Computed values

The (11-20) surface of w-BN [P63mc] (6.4 Å film) was studied in DFT (PBE) (remark: doubtful: it includes the strain energy of another functional's geometry), where its surface energy equals 2.45 J/m2.